r2SCAN+rVV10 with HSE06 band edges predicts that 1L-Bi₂Se₃/Al (110) (remark: the sheet didn't stay whole; this method failed a lab check: a barrier's change between two contacts, against spectra) has a Schottky barrier to the valence band of 1.648 eV.
r2SCAN+rVV10 gives a hexagonal BN (0001)/face-centered cubic Ag (111) junction (remark: this method missed its lab check) a normal component of the film's electronic dielectric tensor of 2.72.
r2SCAN+rVV10 predicts that CoAl (110) in contact with KCl (110) has an interfacial distance of 2.53 Å.
r2SCAN+rVV10 with HSE06 band edges predicts that a cubic LaMg₂ (100) contact on rhombohedral NaTmS₂ (10-14) (remark: this method failed a lab check: a barrier's change between two metals on one substrate; 4f levels left out) has a Schottky barrier to the conduction band of 0.35 eV and a Schottky barrier to the valence band of 2.82 eV.
a dielectric-dependent hybrid+SOC gives β-Al1.25Ga0.75O3/β-Al1.5Ga0.5O3 on β-Al1.5Ga0.5O3(001) (remark: this method failed a lab check: barrier for holes) a band offset VBM(β-Al₁.₂₅Ga₀.₇₅O₃) − VBM(β-Al₁.₅Ga₀.₅O₃) of 0.092 eV.
r2SCAN+rVV10 gives a Fe2P-type Pd₂Si (0001)/orthorhombic Rb₂S₃ (110) junction (remark: this method failed a lab check: work of separation) an ideal work of separation of 0.70 J/m2.
a dielectric-dependent hybrid+SOC gives the LaScO₃/SrSnO₃ heterojunction grown on SrSnO₃(001) (remark: this method failed a lab check: barrier for electrons) a band offset CBM(SrSnO₃) − CBM(LaScO₃) of -2.541 eV.
r²SCAN predicts that Hf2Ni on AlGaN2(0001) has a γ_int of -1.32 J/m2.
HSE06+SOC predicts that the Zn₀.₀₆₂₅Mg₀.₉₃₇₅S₀.₀₆₂₅Se₀.₉₃₇₅/InP heterojunction grown on InP(110) (remark: this method failed a lab check: barrier for electrons) has a band offset CBM(InP) − CBM(Zn₀.₀₆₂₅Mg₀.₉₃₇₅S₀.₀₆₂₅Se₀.₉₃₇₅) of -0.716 eV.
r2SCAN+rVV10 gives a full-Heusler Co₂FeAl (110)/cubic perovskite KMgH₃ (110) junction a smallest cross-interface atomic separation of 1.63 Å and an interface dipole Δ of 2.28 eV.
r2SCAN+rVV10 with HSE06 band edges predicts that P4/nmm LaOF(101) on R-3m RbHoS2(0001) (remark: 4f levels left out) has a band offset VBM(LaOF) − VBM(RbHoS₂) of -4.09 eV and a band offset CBM(LaOF) − CBM(RbHoS₂) of -0.86 eV.
r2SCAN+rVV10 gives Ag (001) in contact with SnO₂ (101) an interfacial distance of 1.98 Å.
r2SCAN with hybrid band edges gives amorphous Al0.7Ga0.3O1.09N0.27 on InAs (remark: a learned potential made the glass; this method failed its lab check) a conduction-edge offset (Al₀.₇Ga₀.₃O₁.₀₉N₀.₂₇ minus InAs) of 2.385 eV and a valence-edge offset (barrier for holes from InAs into Al₀.₇Ga₀.₃O₁.₀₉N₀.₂₇) of 2.309 eV.
r2SCAN+rVV10 predicts that I-42d ZnGeAs2(100) on F-43m AlAs(100), fit 2 (remark: not checked against measurements) has a band offset VBM(ZnGeAs₂) − VBM(AlAs) of 0.64 eV and a band offset CBM(ZnGeAs₂) − CBM(AlAs) of -0.44 eV.
r²SCAN gives Mg in place of Ge or Si at the interface of Ge on Si(001) (0.84×10¹⁴ per cm²) a ΔE_seg (bulk Si → interface) of -1.05 eV and a ΔE_seg (bulk Ge → interface) of 0.13 eV.
r2SCAN+rVV10 with HSE06 band edges gives Fd-3m ZrMo2(100) on P4/nmm WO3(001) (remark: this method failed a lab check: a barrier's change between two metals on one substrate) a Schottky barrier to the conduction band of -0.91 eV and a Schottky barrier to the valence band of 2.57 eV.
r2SCAN with HSE06 band edges predicts that Sc2Pt on Ge(111) (remark: this method failed its lab check) has a Schottky barrier to the conduction band of 0.38 eV and a Schottky barrier to the valence band of 0.27 eV.
r²SCAN gives 3C-SiC (001) covered by Mg a γ_int of 1.71 J/m2.
r2SCAN+rVV10 gives CuAu(101) on TaB(111) (CrB structure) an ideal work of separation of 3.27 J/m2, a work of adhesion (limited to the metal's work of cohesion) of 2.81 J/m2, an equilibrium contact angle of 0 deg and an interfacial distance of 1.81 Å.
r²SCAN gives B in place of Si at the interface of SiO2 on Si(110), graded model (1.59×10¹⁴ per cm²) (remark: a nearly equal site gives another shift; energies inside the insulator are largely the cost of charging the slab; an idealized interface; this method failed its lab check) a relative energy E_rel on an interior Si lattice site (main interface site taken as zero) of 0.11 eV, a substitutional impurity energy in the fifth atomic plane of silicon, referenced to the principal interfacial site of 0.10 eV, a ΔE (substituting for Si in Si atomic layer 2, relative to the main interface site) of 0.00 eV, a site energy w.r.t. the main interface site (substitutional, 1st Si atomic layer) of 0.08 eV, an energy at the Si site in bulk SiO₂ relative to the main interface site of 2.99 eV and an energy at the O site in bulk SiO₂ relative to the main interface site of 2.61 eV.
r2SCAN+rVV10 with HSE06 band edges predicts that an orthorhombic FeAl₆ (100) contact on SiC (110) [F-43m] (remark: this method failed a lab check: a barrier's change between two metals on one substrate) has a Schottky barrier to the conduction band of 0.44 eV and a Schottky barrier to the valence band of 1.79 eV.
r2SCAN+rVV10 with HSE06 band edges predicts that P2/c YTaO4(001) on R-3m Sr3V2O8(01-12) has a band offset VBM(YTaO₄) − VBM(Sr₃V₂O₈) of -0.25 eV and a band offset CBM(YTaO₄) − CBM(Sr₃V₂O₈) of 0.15 eV.
r2SCAN+rVV10 with HSE06 band edges predicts that a cubic YPt₃ (100) contact on rhombohedral RbSmSe₂ (10-11) (remark: this method failed a lab check: a barrier's change between two metals on one substrate; 4f levels left out) has a Schottky barrier to the conduction band of 1.15 eV and a Schottky barrier to the valence band of 1.36 eV.
r2SCAN with HSE06 band edges gives AlSb (110) covered by VB₂ (remark: this method failed its lab check) a Schottky barrier to the conduction band of 0.80 eV and a Schottky barrier to the valence band of 0.77 eV.